Relaxed structures from a DFT study of Hf at the coincidence interface of Ru(0001) with Al-terminated α-Al2O3(0001)

They can include metastable forms and reference structures, such as a clean host or a free molecule. Learned potentials proposed many of the starting structures, and made any amorphous part.

A slab (Al32HfO48Ru83), relaxed in r2SCAN with the first 28 atoms held:
164
Lattice="8.113 4.684 0 -8.113 4.684 0 0 0 35.43" pbc="T T F"
O 1.324 0.843 13.208
O 0.068 3.117 13.208
O 2.665 3.068 13.208
O -2.732 3.185 13.208
O 5.381 3.185 13.208
O -1.392 5.41 13.208
O 6.721 5.41 13.208
O -3.989 5.459 13.208
O 1.324 5.527 13.208
O 4.124 5.459 13.208
O 0.068 7.801 13.208
O 2.665 7.752 13.208
Al -1.352 2.343 13.822
Al -5.409 4.685 13.822
Al 2.704 4.685 13.822
Al -1.352 7.027 13.822
Ru 0.008 1.559 16.278
Ru 2.703 1.57 16.278
Ru -4.049 3.901 16.278
Ru -1.353 3.912 16.278
Ru 1.346 3.899 16.278
Ru 4.064 3.901 16.278
Ru 6.76 3.912 16.278
Ru -2.711 6.241 16.278
Ru 0.008 6.243 16.278
Ru 5.402 6.241 16.278
Ru 2.703 6.254 16.278
Ru 1.346 8.583 16.278
Al 0 0.001 6.5
Al -4.056 2.343 6.5
Al 4.057 2.343 6.5
Al 0 4.685 6.5
O 2.595 1.544 6.691
O 0.039 1.667 6.691
O 1.423 3.818 6.691
O -1.462 3.885 6.691
O 6.651 3.885 6.691
O -4.018 4.009 6.691
O 4.095 4.009 6.691
O -2.633 6.16 6.691
O 2.595 6.228 6.691
O 5.48 6.16 6.691
O 0.039 6.351 6.691
O 1.423 8.502 6.691
Al -1.352 2.343 7.595
Al -5.409 4.685 7.595
Al 2.704 4.685 7.595
Al -1.352 7.027 7.595
Al 1.352 2.343 7.853
Al -2.704 4.685 7.853
Al 5.409 4.685 7.853
Al 1.352 7.027 7.853
O -1.35 0.883 8.859
O -2.617 3.071 8.86
O -0.089 3.074 8.86
O -5.407 3.225 8.86
O 2.706 3.225 8.859
O -6.673 5.413 8.859
O -4.145 5.416 8.859
O 1.44 5.413 8.859
O 3.968 5.416 8.859
O -1.35 5.567 8.859
O -2.617 7.755 8.86
O -0.089 7.758 8.859
Al 0 0.001 9.742
Al -4.056 2.343 9.742
Al 4.057 2.343 9.742
Al 0 4.685 9.742
Al -1.352 2.343 10.195
Al -5.409 4.685 10.195
Al 2.704 4.685 10.195
Al -1.352 7.027 10.195
O 0.01 1.455 11.059
O 2.792 1.625 11.059
O -4.046 3.797 11.059
O 4.067 3.797 11.059
O 1.254 3.949 11.059
O -1.264 3.967 11.059
O 6.849 3.967 11.059
O 0.01 6.139 11.059
O -2.802 6.291 11.059
O 2.792 6.309 11.059
O 5.311 6.291 11.059
O 1.254 8.633 11.059
Al 1.352 2.343 12.045
Al -2.704 4.685 12.044
Al 5.409 4.684 12.045
Al 1.353 7.027 12.045
Al 0 0.001 12.316
Al -4.057 2.343 12.316
Al 4.057 2.343 12.316
Al 0 4.684 12.316
Ru 0.001 0.001 18.338
Ru -4.054 2.342 18.33
Ru -1.352 2.342 18.303
Ru 1.353 2.342 18.332
Ru 4.056 2.342 18.33
Ru -5.409 4.686 18.303
Ru -2.704 4.685 18.338
Ru 0.001 4.687 18.33
Ru 2.704 4.685 18.31
Ru 5.41 4.686 18.331
Ru -1.351 7.026 18.303
Ru 1.352 7.027 18.331
Ru 0 1.562 20.467
Ru 2.703 1.562 20.469
Ru -6.761 3.903 20.466
Ru -4.056 3.902 20.46
Ru -1.352 3.906 20.46
Ru 1.35 3.905 20.46
Ru 4.056 3.902 20.459
Ru 6.759 3.904 20.467
Ru -2.707 6.245 20.46
Ru 0.001 6.247 20.469
Ru 2.706 6.246 20.459
Ru 5.409 6.244 20.469
Ru -0.001 0 22.631
Ru -4.057 2.341 22.605
Ru -1.361 2.347 22.592
Ru 1.36 2.348 22.596
Ru 4.056 2.342 22.605
Ru -5.401 4.689 22.593
Ru -2.705 4.684 22.605
Ru -0.001 4.685 22.605
Ru 2.704 4.684 22.601
Ru 5.398 4.69 22.596
Ru -1.353 7.015 22.592
Ru 1.352 7.016 22.596
Ru 0 1.591 24.701
Ru -6.735 3.889 24.701
Ru -4.057 3.901 24.744
Ru -1.35 3.905 24.745
Ru 1.35 3.905 24.745
Ru 4.056 3.902 24.745
Ru 6.734 3.889 24.7
Ru -2.706 6.247 24.745
Ru 2.706 6.246 24.745
Ru -2.696 1.558 24.751
Ru 2.698 1.558 24.752
Ru 0.001 6.255 24.751
Ru -4.055 2.343 26.894
Ru 4.059 2.344 26.896
Ru -1.376 2.375 26.901
Ru 1.38 2.375 26.902
Ru -5.367 4.692 26.9
Ru -2.703 4.685 26.901
Ru 0.002 4.686 26.894
Ru 2.706 4.685 26.899
Ru 5.37 4.692 26.902
Ru -1.365 6.99 26.9
Ru 1.369 6.99 26.903
Hf 0.001 0.001 26.956
Ru -2.696 1.558 28.937
Ru 2.699 1.558 28.936
Ru -4.053 3.893 28.947
Ru -1.34 3.912 28.947
Ru 1.345 3.912 28.947
Ru 4.059 3.894 28.947
Ru -2.712 6.252 28.947
Ru 0.001 6.255 28.937
Ru 2.717 6.252 28.947
Ru 0.003 1.642 29.021
Ru -6.69 3.865 29.021
Ru 6.695 3.866 29.02
